First-principles data

A C atom (in C6H6N; bonded to H and 2 C, and to 2 Mo of the surface; one of 2 alike) of the adsorbed product of the step aniline → NHPh* + H* (aniline dissociates at a bond to H) on adsorbate-free Mo(110) (adsorbed at a surface density of 0.89 × 10¹⁴ per cm²) was studied in r2SCAN ΔSCF on r2SCAN+rVV10 geometries (remark: not checked against measurements; the product may have lower forms), where its C 1s core-level shift relative to C bonded to H and 2 C in gas-phase aniline (heavy-atom neighbors at 1.39 and 1.40 Å), with the work function of the adsorbate-free surface added equals -0.64 eV, its initial-state part of the C 1s shift (relative to C bonded to H and 2 C in gaseous aniline, 1.39 and 1.40 Å from its heavy neighbours, after adding the adsorbate-free surface's work function) equals 2.15 eV and its final-state (screening) part of the C 1s shift (relative to C bonded to H and 2 C in gaseous aniline, 1.39 and 1.40 Å from its heavy neighbours, after adding the adsorbate-free surface's work function) equals -2.79 eV.
Within r2SCAN ΔSCF on r2SCAN+rVV10 geometries, a C atom (in C4H10AlO; bonded to 3 H and Al) of the adsorbed product of the step N-H* + AlMe2(OiPr) → N-AlMe(OiPr)* + CH4 on (0001) face of beta-Si3N4 bearing 6.0 NH2 and 6.0 NH species per square nanometre (adsorbed at a surface density of 0.67 × 10¹⁴ per cm²) (remark: not checked against measurements; the product may have lower forms) is found to have a C 1s BE shift from the gas-phase DMAI value for C with bonds to 3 H and Al of -2.14 eV, an initial-state part of the C 1s shift (relative to C bonded to 3 H and Al in gaseous AlMe2(OiPr)) of -1.01 eV and a final-state (screening) part of the C 1s shift (relative to C bonded to 3 H and Al in gaseous AlMe2(OiPr)) of -1.13 eV.
A C atom (in CH3; bonded to 3 H, and to Si of the surface) of reacted InMe3 (split into C2H6ClIn (with Cl from the slab, with no bond to the surface) and CH3 (on Si)) on 2×1-reconstructed Si(100) slab with both atoms of every dimer singly Cl-terminated (adsorbed at a surface density of 0.85 × 10¹⁴ per cm²) was studied in r2SCAN ΔSCF on r2SCAN+rVV10 geometries (remark: not checked against measurements; other products may be lower), where its C 1s binding energy shift with respect to C bound to 3 H and one In in gaseous trimethylindium equals 0.07 eV, its initial-state part of the C 1s shift (relative to C bonded to 3 H and In in gaseous InMe3) equals 1.72 eV and its final-state (screening) part of the C 1s shift (relative to C bonded to 3 H and In in gaseous InMe3) equals -1.65 eV.
Within r2SCAN ΔSCF on r2SCAN+rVV10 geometries, a C atom (bonded to 2 H, C and Al; one of 2 alike) of intact adsorbed AlEt3 on bare TiN(100) (coverage 0.86 per nm²) (remark: not checked against measurements; the hole is probably overscreened in this small cell) is found to have a core-level C 1s binding-energy shift (relative to C bonded to 2 H, C and Al in gaseous AlEt3, after adding the adsorbate-free surface's work function) of -2.09 eV and a final-state (screening) part of the C 1s shift (relative to C bonded to 2 H, C and Al in gaseous AlEt3, after adding the adsorbate-free surface's work function) of -1.92 eV.